Simulation summary

clean Ni(111), ordered monolayer of the thiol C11H22S (R-SH → RS* + ½ H2, R = undec-10-enyl), surface density 3.85 molecules per nm², 1 in each cell
functional: r2SCAN+rVV10 on rev-vdW-DF2 geometries
remark: not checked against measurements; uncertain by about 0.2 μB
change in slab spin moment due to the molecular overlayer (ferromagnetic state): -0.2 μB per molecule

clean Co(0001), ordered monolayer of the alkyne C8H6 (R-C≡CH → RCC* + ½ H2, R = phenyl), surface density 3.17 molecules per nm², 1 in each cell
functional: BEEF-vdW on rev-vdW-DF2 geometries
remark: not checked against measurements; uncertain by about 0.2 μB
change in slab spin moment due to the molecular overlayer (ferromagnetic state): -1.4 μB per molecule